r2SCAN+rVV10 run on isolated slab with 10 metal-atom layers built from bulk ferroelectric Pca21 ZrO2 in the (011) orientation, polar axis [001], no adsorbates (remark: this method missed its lab check; it may have no barrier to the lower form; only metastable) finished: cation layer 1–2 spacing change vs. bulk (layer 1 at the positive polar face) = -1.7 %, cation layer 2–3 spacing change vs. bulk (layer 1 at the positive polar face) = -1.6 %, cation layer 3–4 spacing change vs. bulk (layer 1 at the positive polar face) = 0.0 %, cation layer 4–5 spacing change vs. bulk (layer 1 at the positive polar face) = 2.3 %, cation layer 5–6 spacing change vs. bulk (layer 1 at the positive polar face) = -0.8 %, cation layer 6–7 spacing change vs. bulk (layer 1 at the positive polar face) = 4.5 %
r2SCAN ΔSCF on r2SCAN+rVV10 geometries run on hydroxylated (-111) surface of monoclinic HfO2 (2.3 terminal OH/nm², 2.3 bridging OH/nm², 2.3 H2O/nm²), C atom (in C5H7O2; bonded to 3 H and C; C-C 1.49 Å) of reacted acetylacetone (enol) (split into C5H7O2 (on Hf) and H (on O)), θ = 0.76 nm⁻² (remark: its lab check passed, but had no case like this; other products may be lower) finished: C 1s core ionization energy (relative to the vacuum level of the surface with no adsorbate, calibrated using one experimental peak) = 289.55 eV
r2SCAN+rVV10 run on low-cristobalite SiO2(101) covered with OCH3 at an areal density of 4.9 nm⁻², surface O atom (bonded to Si, and to Si of the adsorbate; 0.8 Å below the adsorbate-free surface's top heavy atom) beside reacted SiMe3(NMe2) (split into C3H9Si (on O) and C3H9N (with CH3 from the slab, with no bond to the surface)), θ = 0.61 nm⁻² (remark: other products may be lower) finished: length of the O–Si bond = 1.60 Å, O–Si bond length to the adsorbate = 1.66 Å
r2SCAN on HSE06 geometries run on 4H-SiC (space group P63mc, #186), Rh in an interstitial position (Rh_i), 4H polytype, charge +1, spin 1, about C3v symmetry, nucleus: C with 4 Si at 1.87 to 1.99 Å and 1 Rh at 2.32 Å, 2.32 Å from the atom with the most spin, mean of 3 alike (remark: the ground state is unsure; in a test radical the isotropic part was over 25% off the all-electron value) finished: A_iso(¹³C) = 29.8 MHz, b(¹³C) (where A∥ = a + 2b) = 4.88 MHz
PBEsol on HSE06 geometries run on wurtzite AlN (space group P63mc, #186), Au replacing Al (Au_Al), charge +1, spin 3/2, about C3v symmetry, nucleus: Al with 4 N at 1.87 to 1.91 Å, 3.15 Å from the atom with the most spin, mean of 3 alike finished: aluminum-27 nuclear quadrupole coupling eQV_zz/h = 4.93 MHz, site spin magnetisation (Voronoi-cell integration) = 0.007 electrons
harmonic transition-state theory on r2SCAN+rVV10//rev-vdW-DF2 run on the reaction Mo((CH3)3CN)2(N(CH3)2)2* → Mo((CH3)3CN)2(CH3NCH2)(N(CH3)2)* + H* on Mo(321) precovered with 16.2 B per nm², 1.67 nm² cell (remark: the same calculation in rev-vdW-DF2 missed its lab check on clean surfaces' barriers; the barrier may be far too high, as the path may not begin at the reactant's lowest pose; only an estimate, as no saddle converged; may be too fast, as any rise to the separated fragments isn't counted) finished: reactive sticking coefficient at 300 °C (log10) = 0.0
G0W0@ωB97X-D3(BJ)//ωB97X-D3(BJ) run on gaseous Mg(NEtMe)2, name: bis(ethylmethylamido)magnesium (remark: not checked against measurements) finished: BE of occupied level 8 (levels counted from the highest, degeneracies grouped) = 14.1 eV, BE of occupied level 9 (levels counted from the highest, degeneracies grouped) = 14.7 eV, BE of occupied level 10 (levels counted from the highest, degeneracies grouped) = 15.5 eV, BE of occupied level 11 (levels counted from the highest, degeneracies grouped) = 15.9 eV, BE of occupied level 12 (levels counted from the highest, degeneracies grouped) = 19.1 eV, BE of occupied level 13 (levels counted from the highest, degeneracies grouped) = 21.1 eV
RPBE//rev-vdW-DF2 run on the reaction TaBr* → Ta* + Br* on Al-terminated Al3Ta(110) precovered with 2.9 I per nm², 1.4 nm² cell (remark: an adsorbed state may be short-lived) finished: reaction barrier measured from the adsorbed reactant = 0.26 eV, transition-state energy relative to the separately adsorbed products = 0.21 eV
r2SCAN ΔSCF on r2SCAN+rVV10 geometries run on uncovered, distorted (100) face of TaN in its cubic phase, surface N atom (bonded to 3 Ta, and to W of the adsorbate; 0.7 Å above the adsorbate-free surface's top heavy atom) beside intact adsorbed W(NtBu)2(NMe2)2, θ = 0.65 nm⁻² (remark: its lab check passed, but had no case like this; the thin slab distorts; the surface is metastable, as it has a lower form; the slab is probably too thin, so it may be 0.4 eV off; at best metastable, as a reacted form is lower; a bond of the surface opens) finished: N 1s core-level binding energy (CLBE, Fermi-level reference, aligned to one measured peak) = 397.00 eV, N 1s core-level shift with respect to the substrate line = -1.43 eV, initial-state component of the N 1s binding energy shift with respect to the substrate line = -1.53 eV, final-state term of ΔE_B(N 1s) relative to the substrate peak = 0.10 eV
PBEsol run on hydroxyl-covered (0001) face of alpha-Al2O3 with 15.3 bridged OH groups/nm², band of the symmetric C-H stretch of CH3 bonded to N (2 modes per cell) at the reacting site before the step O-H* + O-SiMe2(NMe2)* → (O)2SiMe2* + HNMe2 (earlier: SiMe2(NMe2)2 binds at O-H and loses NMe2 as HNMe2), supercell cross-section 1.4 nm² (remark: not checked against measurements) finished: absolute IR intensity A per cell (E-field perpendicular to the surface) = 420 km/mol
r2SCAN+rVV10 run on Ru(0001), with a quarter layer of O in hcp hollows (2×2), gain peak (mostly the rock of CH3 bonded to N) in the infrared difference spectrum (after less before, reacting groups only, field normal to the surface, 20 cm-1 line width) of the step Hf(NMe2)4 → Hf(NMe2)3* + NMe2*, 1.0 nm² cell (remark: not checked against measurements; the product may have lower forms) finished: height-matched single-line IR intensity gained per simulation cell = 5.2 km/mol
harmonic transition-state theory on RPBE//rev-vdW-DF2 run on reaction Si2Cl6* → 2 SiCl3* on Si-terminated PtSi(011) (axes b < a < c) precovered with 15.8 Si per nm², cell cross-section 1.58 nm^2 (remark: the search may have missed a lower arrangement of the layer; DFT didn't follow the whole path; may be too fast, as any rise to the separated fragments isn't counted; the reactant is unbound in this method, so this means little) finished: log10(k_f/s⁻¹) at 200 °C = -1.8, log10(k_f/s⁻¹) at 300 °C = 0.7, log10(k_f/s⁻¹) at 400 °C = 2.5
ωB97M-V//r2SCAN+rVV10 run on otherwise bare GaN(10-10) surface with one Si in the nearest same-type top site not bonded to the site, reaction CH3* + H* → CH4(g) (recombinative desorption) at two bonded surface atoms (Ga-CH3 and N-H), periodic surface cell, 1.32 nm² (remark: not checked against measurements) finished: ΔE to the non-interacting products (reaction energy) = 1.75 eV, ΔE(ads. products), pre-desorption reaction energy = 1.46 eV, energy required to desorb the gaseous product = 0.30 eV
PBEsol on HSE06 geometries run on alpha-GaN, Zn replacing Ga next to Ca replacing Ga (Zn_Ga–Ca_Ga), charge -1, spin 1/2, about Cs symmetry, nucleus: Ga with 4 N at 1.91 to 1.96 Å, 3.42 Å from the atom with the most spin, mean of 2 alike finished: ⁶⁹Ga quadrupolar coupling constant C_Q = -10.7 MHz, site spin magnetisation (Voronoi-cell integration) = -0.001 electrons
r2SCAN run on CoSi2 (space group Fm-3m, #225), (111) cleavage through a layer of substitutional Re on Co sites, fluorite (C1) structure, 2.05 Re atoms/nm², i.e. 1 per 4 primitive cells of the cleavage plane, no net charge in the cell, fracture between atomic planes separated by 1.53 Å, both surfaces terminated by Si finished: rigid separation energy in the large-separation limit = 3.318 J/m^2
harmonic transition-state theory on RPBE//rev-vdW-DF2 run on dissociation of adsorbed Ti(CH3)Cl3 into adsorbed Ti(CH2)Cl3 and H on the Si/Ti-terminated Ti5Si3(0001) surface (remark: the program warned about an electronic state; it probably has a faster way to split) finished: log10(k_f/s⁻¹) at 200 °C = 4.9, log10(k_f/s⁻¹) at 300 °C = 6.2, log10(k_f/s⁻¹) at 400 °C = 7.1, base-10 logarithm of the per-site reverse rate constant in s⁻¹ at 300 °C and unit coverages = -1.1, reactive sticking coefficient at 300 °C (log10) = -0.8
r2SCAN+rVV10 run on otherwise clean Si(001)-2×1, with its top layer of Ge, reaction BCl* → B* + Cl* (decomposition of an adsorbed fragment; the group's Cl moves to a surface Ge atom that is two bonds from its site) bridging the two atoms of one dimer (Ge and Ge), 2.36 nm² cell (remark: its k-points omit Γ, so the gap may be too wide; the reference surface isn't in its lowest form) finished: E_HOMO − E_vac of the slab before the reaction step = -5.19 eV, lowest unoccupied energy level of the starting slab with respect to vacuum = -4.46 eV
binary-encounter-Bethe (BEB) theory on G0W0 levels//ωB97X-D3(BJ) run on gaseous CF3COMe, name: 1,1,1-trifluoroacetone (remark: not checked against measurements) finished: total electron-impact ionization cross section Q_ion(100 eV) = 10.6 Å², total electron-impact ionization cross section Q_ion(200 eV) = 9.47 Å², total electron-impact ionization cross section Q_ion(500 eV) = 6.10 Å², total electron-impact ionization cross section Q_ion(1000 eV) = 3.84 Å²
r2SCAN ΔSCF on HSE06 geometries run on (001)Si/Si4O5N2 structure, added F atom (bonded to 1 Si at 1.58 Å; 3.9 Å into the amorphous Si4O5N2 from the interface) at an O vacancy with added F (charge -1; 2.1 Å into the amorphous Si4O5N2 from the interface) in a stack (remark: atoms' shifts narrowly missed their lab check; one small model of the interface) finished: F 1s peak position in binding energy (zero at the Si VBM, one-point experimental calibration) = 685.78 eV
r2SCAN run on Zn at the Σ11 (113)[1-10] STGB of Al (fcc), substitutional at Al site, 2.52 solute atoms/nm² finished: nearest-neighbour Zn–Al spacing (minimum) = 2.64 Å, expansion normal to the boundary relative to the clean boundary = -0.01 Å
PBEsol run on nitrogen grain-boundary diffusion along the CSL Σ5 (210)[001] symmetric tilt boundary in face-centred cubic gold (remark: the same calculation in r2SCAN missed its lab check; may depend on the cell's width) finished: interstitial N E_m ∥ [1-20] = 0.55 eV
PBEsol run on W (space group Im-3m), Ta on W's site at the ⟨100⟩ edge dislocation, Burgers vector ⟨100⟩, line along ⟨011⟩, glide plane (011), one defect per 8.9 Å of line (remark: the same calculation in r2SCAN missed its lab check) finished: defect–dislocation binding energy, positive for attraction = 0.31 eV
r2SCAN run on polar orthorhombic (Pca21) Hf0.5Zr0.5O2, (011) film at -2% biaxial strain, one quasi-random Hf16Zr16O64 cell, uniform polarization reversal through the tetragonal structure (remark: not checked against measurements) finished: switched charge density along c divided by two (P_s) = 56.4 μC cm⁻²
LC-ωPBE-D3(BJ)/SMD//B3LYP-D4 run on the aqueous cleavage of the Si-N bond of Si(NHSiH3)2(NH2)-NH2 (a cluster model of silicon nitride) by HF with HCl, 3 further explicit waters, etchant at 1 mol/L, its parts already together, associative path (remark: this method missed its lab check; the change with temperature is unreliable; ωB97M-V's Si-N barriers are far below those from measured etch rates) finished: log10 k (Eyring, per bond, k in s⁻¹, 80 °C, 1 M preassociated etchant) = 4.1
DD-r2SCAN run on BN (space group F-43m), Be on B's site next to a vacancy of B, in its lowest form at each charge (remark: the spin is unsure; not checked against measurements) finished: lowest eigenvalue of the elastic dipole tensor in charge state 0 (positive for lattice expansion) = 7.8 eV, intermediate eigenvalue of the elastic dipole tensor in charge state 0 (positive for lattice expansion) = 15.5 eV, largest eigenvalue of the defect force-dipole tensor at charge 0 (positive when the defect expands the lattice) = 15.6 eV
r2SCAN on HSE06 geometries run on diamond cubic Si (space group Fd-3m), Bi on Si's site next to interstitial N, charge +1, spin 1/2, about Cs symmetry, nucleus: N with 3 Si at 1.73 to 1.76 Å, part of the defect, 1.73 Å from the atom with the most spin (remark: sensitive to the k-mesh; rough, as it's sensitive to the k-mesh; in a test radical the isotropic part was over 25% off the all-electron value) finished: ¹⁴N isotropic hyperfine coupling constant = 11.5 MHz, dipolar hyperfine coupling T of ¹⁴N (A∥ = A_iso + 2T) = 1.29 MHz
r2SCAN run on monoclinic HfO2(001) sandwiched between Ti3AlC(001) electrodes, added N atom (bonded to 1 Al at 1.93 Å, 2 Hf at 2.05 to 2.06 Å and 1 Ti at 2.23 Å; 1.7 Å into the monoclinic HfO2(001) from the electrode's outer plane) at N on O's site (1.7 Å into the monoclinic HfO2(001) from the electrode's outer plane) in a stack (remark: one small model of the interface; atoms move off their sites; the stack's own moments are left out) finished: nitrogen net charge from Bader partitioning of the ground-state density = -2.01 e, number of electrons gained by the core-ionized atom in bands within ~1 eV of E_F = -0.01
ωB97M-V//r2SCAN+rVV10 run on a-InGaZnO4 with 6.9 OH/nm², reaction O-SnBr3* + H2O → O-SnBr2(OH)* + HBr (co-reactant's ligand exchange; following O-H* + SnBr4 → O-SnBr3* + HBr; the grafted Sn is bonded to three O of the surface), periodic surface cell, 1.16 nm² (remark: not checked against measurements; one patch of a glass that a learned potential made) finished: binding energy before reaction (negative if bound) = -1.08 eV, E_rxn at the most stable site found (separated products vs. separated reactants) = 0.32 eV
RPBE run on P at the Ir(111)/N-terminated wurtzite AlN(000-1) coincidence interface, one solute per 0.77 nm² of interface, lattice-matched at 4:3 surface cells with a 30° twist, mismatch strain of 1% and 1% taken up by AlN (remark: not checked against measurements; an idealized interface, with no sites tried inside the AlN) finished: ΔE_seg for the most stable segregation site, bulk Ir substitutional reference (negative = attractive) = -2.27 eV
PBEsol run on Gd-substituted wurtzite GaN (33.3% cation-site substitution), (0001) film, in-plane biaxial strain +2%, a single quasi-random Ga32Gd16N48 configuration, best (lowest) unconstrained path found for reversing P in 48 f.u. (remark: not checked against measurements) finished: activation barrier for ferroelectric switching = 47.1 meV per formula unit
HSE06 run on monolayer puckered SnSe (free-standing) containing Ga_Sn (remark: not checked against measurements) finished: formation enthalpy of the neutral defect relative to solid Ga and α-Sn = 0.47 eV
HSE06 run on Fe replacing Ga near the interface of an amorphous Al2O3 layer on amorphous InGaZnO4, a-InGaZnO4 side, 0.4 Å from interface 2, site with 5 O nearest neighbors (remark: one site in one model) finished: integrated spin density in charge state 0 = 5 μ_B, nearest-neighbour distance of the Fe atom (Fe–O), q = 0 = 1.869 Å, IAO partial charge on Fe (charge state 0) = 1.81 e, maximum on-site spin moment from Hirshfeld partitioning, on Fe, charge state 0 = 4.19 μ_B